First-principles data

Compound, System, Method, Remark, "Relaxation volume for q = +1, EF at the VBM [Å3]", Relaxation volume in charge state +1 with the Fermi level at the conduction band minimum [Å3]
hexagonal GeO2, "substitutional F impurity at the O site neighboring the O vacancy, in the lowest-lying minimum on its diffusion path", r²SCAN, a rival form or path lies close; not checked against measurements, -10.2, -3.6